Compound	Case	Theory	Remark	Energy of the heaped or upright form less the flat-lying form [eV]
Mo 6-atom cluster supported on TiN(111) with a complete NH layer occupying the next layer of N sites	not reacted with the substrate	RPBE	the same calculation in r2SCAN+rVV10 missed its lab check; rests on an intact structure that is metastable against reacting with the surface; an idealized termination	-4.56
adsorbed copper cluster of 6 atoms on clean ZrN(100)	not reacted with the substrate	RPBE	the same calculation in r2SCAN+rVV10 missed its lab check; the flat form isn't level	-0.33
W_6 on monolayer h-BN	not reacted with the substrate	PBEsol	the same calculation in r2SCAN+rVV10 missed its lab check	-3.26
Au_4 on clean Ta-terminated θ-TaN(0001)	not reacted with the substrate	PBEsol	the same calculation in r2SCAN+rVV10 missed its lab check	1.21
supported Nb_5 cluster on a single layer of MoS2	not reacted with the substrate	rev-vdW-DF2	the same calculation in r2SCAN+rVV10 missed its lab check; rests on an intact structure that is metastable against reacting with the surface	-1.34
adsorbed manganese cluster of 6 atoms on clean GaN(10-10)	not reacted with the substrate	rev-vdW-DF2	the same calculation in r2SCAN+rVV10 missed its lab check; a larger cell may hold a lower, longer shape; the flat form isn't level	0.38
adsorbed tin cluster of 5 atoms on clean MgO(100)	not reacted with the substrate	PBEsol	the same calculation in r2SCAN+rVV10 missed its lab check; the flat form isn't level	-0.26
a 6-atom Nb cluster on Cu(111)	unreacted with the surface	RPBE	the same calculation in r2SCAN+rVV10 missed its lab check; a larger cell may hold a lower, longer shape	0.31